First-principles data

Within r²SCAN, without spin-orbit coupling, ilmenite TiSnO3 is found to have an electron band mass of 1.84 m0.
Hf3As2Se9 (P31m) (carriers: electrons) was studied in HSE06 with spin-orbit coupling where it matters, over all directions, where its electron band mass equals 0.51 m0.
Within r²SCAN+U, without spin-orbit coupling, over all directions, double perovskite Lu2CoMnO6 is found to have an electron band mass of 2.68 m0.
MnAlSi (P4/mmm) was studied in r²SCAN+rVV10, without spin-orbit coupling, over all directions, where its electron band mass equals 1.31 m0.
Ge2SeS (P21/m) was studied in HSE06 with spin-orbit coupling where it matters, over all directions, where its electron band mass equals 0.48 m0.
Within r²SCAN, without spin-orbit coupling, over all directions, Mg2CdS3 (Cmc21) is found to have an electron band mass of 0.28 m0.
Within HSE06 with spin-orbit coupling where it matters, over all directions, MgAgP (F-43m) (carriers: electrons) is found to have an electron band mass of 0.09 m0.
Within r²SCAN, without spin-orbit coupling, over all directions, Hf3SnO8 (Immm) is found to have an electron band mass of 0.57 m0.